(1 0 1) tetragonal CoZn surface (space group P4/mmm)
functional: r2SCAN meta-GGA
vacuum work function: 4.6 eV

TaIrAl (space group Cmcm), (100) surface
functional: r2SCAN meta-GGA
vacuum work function: 4.3 eV

W5Mo (space group Cmmm), (113) surface
functional: r2SCAN+rVV10
vacuum work function: 4.9 eV

(3 3 1) cubic W2ReTc surface (space group Fm-3m)
functional: DFT (PBEsol)
vacuum work function: 4.7 eV

(1 0 3) tetragonal ordered Tc3Ge0.5Si0.5 surface (space group P4/mmm)
functional: DFT (PBEsol)
vacuum work function: 4.8 eV

(0001) rhombohedral Ba4CoOs2O12 surface (space group R-3m)
functional: r2SCAN meta-GGA
vacuum work function: 3.4 eV

MnRuSn (space group P4/nmm), (001) surface
functional: r2SCAN meta-GGA
vacuum work function: 4.1 eV

(10-10) hexagonal Hf5Si3B surface (space group P63/mcm)
functional: r2SCAN meta-GGA
vacuum work function: 4.5 eV

(1 1 0) orthorhombic CsPrCuTe3 surface (space group Cmcm)
functional: r2SCAN+rVV10
vacuum work function: 4.5 eV

(11-24) hexagonal PaB12 surface (space group P63/mmc)
functional: r2SCAN meta-GGA
vacuum work function: 4.7 eV

(3 3 1) cubic ordered Hf0.5Zr0.5Ru surface (space group Fm-3m)
functional: r2SCAN meta-GGA
vacuum work function: 3.8 eV

(1 0 1) monoclinic TbScSe2 surface (space group C2/m)
functional: r2SCAN meta-GGA
vacuum work function: 2.6 eV

Y2NiRh (space group Fm-3m), (110) surface, no spin
functional: DFT (PBEsol)
vacuum work function: 3.4 eV

(10-14) rhombohedral Hf3CN surface (space group R-3)
functional: r2SCAN meta-GGA
vacuum work function: 2.9 eV

(22-43) hexagonal TiGe2 surface (space group P6222)
functional: r2SCAN meta-GGA
vacuum work function: 4.2 eV

ErNbRuOs (space group F-43m), (110) surface
functional: r2SCAN meta-GGA
vacuum work function: 3.9 eV

(1 1 1) cubic LiPtAl2 surface (space group Fm-3m)
functional: DFT (PBEsol)
vacuum work function: 3.4 eV

(1 1 6) tetragonal YPt2Be2 surface (space group I4/mmm)
functional: DFT-LDA
vacuum work function: 4.1 eV

(1 1 6) tetragonal TiVTc4 surface (space group P4/mmm)
functional: DFT (PBEsol)
vacuum work function: 4.2 eV

(2 1 0) antiperovskite Sc3InN surface
functional: r2SCAN meta-GGA
vacuum work function: 3.3 eV

(2 0 -1) monoclinic BaAg9 surface (space group C2/m)
functional: DFT (PBEsol)
vacuum work function: 3.5 eV

(1 1 -2) monoclinic Ta2W3Si10 surface (space group C2/m)
functional: r2SCAN meta-GGA
vacuum work function: 4.3 eV

(1 1 1) orthorhombic Hf3ZrB4N surface (space group Pmmm)
functional: DFT (PBEsol)
vacuum work function: 3.8 eV

(1 0 3) tetragonal LaRu2Sn2 surface (space group P4/nmm)
functional: r2SCAN meta-GGA
vacuum work function: 4.1 eV